crystal, system, functional, remark, monolayer formation energy per molecule from the uncoated substrate and the vapor (negative values favorable) [eV]
pristine anatase TiO2(101), "ordered monolayer of the sulfonic acid C4H10O3S (R-SO3H → RSO3* + H*, R = butyl, H* on a surface anion), 2-molecule cell, 3.45 molecules/nm²", BEEF-vdW on rev-vdW-DF2 geometries, not checked against measurements, -1.65